DFT results

Crystal & Symmetry & Theory & Volume [Å³ per atom] \\
\hline
tetragonal RuCo$_3$Al$_4$ & P4/mmm, #123 & HSE06 & 12 \\